formula; case; functional; remark; result
O vacancy near the interface of SiO2 on strain-relaxed Si0.5Ge0.5(001); 0.1 Å into the Si0.5Ge0.5 from interface 1, total charge 0, reaction: Si-Si + H2 → Si-H + H-Si; HSE06; "one path at one site in one model; not checked against measurements"; "apparent activation energy relative to the separated neutral site and gas-phase H2 2.29 eV; energy change from the isolated neutral site and gaseous H2 to the final state 0.50 eV"
Ni/Ti(0001) (single adatom, 3% biaxial tensile strain); -; PBEsol; "the same calculation in r2SCAN+rVV10 missed its lab check on metal adatoms; the adatom is metastable, as it's lower once it enters or rearranges the surface"; ΔE_ads from the free atom (negative = exothermic) -5.570 eV
Sc single atom + V_Se(top) in free-standing InSe monolayer; -; r2SCAN+rVV10; "this method missed its lab check; a lower state that displaces an atom of the sheet isn't counted"; "adsorption energy at the most stable site, relative to the isolated atom (positive = bound) 3.73 eV; formation energy at the most stable site, referenced to bulk Sc 0.46 eV; energy of the most strongly bound site measured from the adatom state on the pristine sheet -0.55 eV"
Ti lattice diffusion in face-centred cubic Rh; -; PBEsol; the same calculation in r2SCAN missed its lab check; "energy difference between substitutional Ti and the most stable state of Ti there 0.00 eV; relative energy of the substitutional Ti–vacancy pair on Rh sites, referenced to the most stable Ti state there 1.97 eV"